substitutional H at the Mo site 1.2 Å below the Si-terminated (10-11) surface of hexagonal MoSi2, H at the vacancy edge, cost of creating the vacancy included by BEEF-vdW on rescaled rev-vdW-DF2 geometries (remark: the same calculation in rev-vdW-DF2 missed its lab check on pure metals; metastable, as the impurity lies lower away from the site) -> substitution energy (H taken from gaseous ½ H2, Mo returned to solid Mo) 2.38 eV, segregation energy (from the like site 4.6 Å deep, negative if this site is favored) -1.40 eV
NH2/H-terminated AlN(10-10) (one NH2 on each surface Al, one H on each surface N), band of the antisymmetric Al-N stretch of NH bonded to three Al (one mode per cell) at the reacting site before the step N-H* + MoO2Cl2 → N-MoO2Cl* + HCl, simulation cell of 0.9 nm² by r2SCAN+rVV10 -> mean length of the stretching bonds 1.896 Å, Cartesian force constant between the bond's two atoms (along the bond) 8.9 eV/Å²
gas-phase conversion of BBr3 to BBr2NHC(CH3)3 via protonolysis by (CH3)3CNH2 with release of HBr by PBE0-D3(BJ)//ωB97X-D3(BJ) (remark: the same calculation in ωB97M-V missed its lab check on activation energies) -> activation enthalpy at 298 K (from separated reactants, singlet path) -27.0 kJ/mol
hydroxylated α-Al2O3(0001), with 15.3 bridging OH per nm², reaction O-TiCl3* + H2O → O-TiCl2(OH)* + HCl (co-reactant's ligand exchange; following O-H* + TiCl4 → O-TiCl3* + HCl; the grafted Ti is bonded to one O and two OH of the surface), simulation cell of area 1.37 nm² by transition-state theory on RPBE//r2SCAN+rVV10 (remark: r2SCAN+rVV10 missed its lab check on barriers) -> log10 of the rate of crossing the barrier in s⁻¹ (from the gas at 1 Torr, per free site, 100 °C) -6.2, log10 of the rate of crossing the barrier in s⁻¹ (from the gas at 1 Torr, per free site, 200 °C) -4.5, log10 of the rate of crossing the barrier in s⁻¹ (from the gas at 1 Torr, per free site, 300 °C) -3.4, log10 of the rate of crossing the barrier in s⁻¹ (from the gas at 1 Torr, per free site, 400 °C) -2.6, log10 of the rate constant of crossing the barrier in s⁻¹ (from the adsorbed state, 100 °C) 0.4, log10 of the rate constant of crossing the barrier in s⁻¹ (from the adsorbed state, 200 °C) 2.8
CaAu2 (space group Imma) by r2SCAN (remark: not checked against measurements) -> product ρλ of resistivity and mean free path (constant mean free path, along a) 12.8 ×10⁻¹⁶ Ω m², product ρλ of resistivity and mean free path (constant mean free path, along b) 21.9 ×10⁻¹⁶ Ω m², product ρλ of resistivity and mean free path (constant mean free path, along c) 15.0 ×10⁻¹⁶ Ω m², product ρλ of resistivity and mean free path (constant mean free path, averaged over directions) 15.8 ×10⁻¹⁶ Ω m²
reaction AlH2(dmap)* → AlH(dmap)* + H* on Al/Cu-terminated θ-CuAl2(101), dmap: 1-dimethylamino-2-propoxide by optB88-vdW//rev-vdW-DF2 (remark: the same calculation in rev-vdW-DF2 missed its lab check; a bond is so stretched that an adsorbate may be little more than its pieces; the path may not begin at the reactant's pose) -> activation barrier from the adsorbed reactant 0.27 eV
HfZrO4 (HZO) (space group Pc), complex of F replacing O and C replacing O (F_O–C_O), polar orthorhombic phase, Hf and Zr in alternate (001) planes, charge -2, spin 1/2, on the O site with 1 Hf and 2 Zr at a mean 2.11 Å and the O site with 2 Hf and 2 Zr at a mean 2.19 Å, about C1 symmetry, nucleus: Hf with 7 O at 2.03 to 2.26 Å, 3.38 Å from the atom with the most spin by HSE06 (remark: hardly checked against measurements for such a metal; the isotropic part lacks core polarization) -> principal ¹⁷⁷Hf hyperfine value (smallest in size) 28.0 MHz, principal ¹⁷⁷Hf hyperfine value (middle in size) 30.3 MHz, principal ¹⁷⁷Hf hyperfine value (largest in size) 30.8 MHz
fully dehydroxylated α-quartz SiO2(0001) surface terminated by siloxane bridges, reaction WF6 → WF5* + F* (dissociative adsorption), simulation cell of area 1.44 nm² by transition-state theory on RPBE//r2SCAN+rVV10 (remark: r2SCAN+rVV10 missed its lab check on barriers; may be largely strain) -> log10 of the rate of crossing the barrier in s⁻¹ (from the gas at 1 Torr, per free site, 100 °C) -47.0, log10 of the rate of crossing the barrier in s⁻¹ (from the gas at 1 Torr, per free site, 200 °C) -36.9, log10 of the rate of crossing the barrier in s⁻¹ (from the gas at 1 Torr, per free site, 300 °C) -30.3, log10 of the rate of crossing the barrier in s⁻¹ (from the gas at 1 Torr, per free site, 400 °C) -25.6